DFT results

Hf$_{2}$InC MAX phase by MS2 → volume 17.2 Å³/atom